Computed values

[r²SCAN] RhZnScO4 (space group #74), under biaxial strain of +1.5% in the (100) plane, other dimensions fixed (remark: doubtful): ε∞ (isotropic average) = 5.427, isotropically averaged refractive index n(λ → ∞) = 2.329
[r²SCAN] InSrS2Cl (space group #12): ε∞ (isotropic average) = 4.257, isotropically averaged refractive index n(λ → ∞) = 2.063